{"formula": "Mn3RuSn8", "sg": "P422", "xc": "mBEEF", "remark": "doubtful: it includes the strain energy of another functional's geometry", "E_mix (ref. MnSn2 and RuSn2, both I4/mcm) [meV atom⁻¹]": -40.28}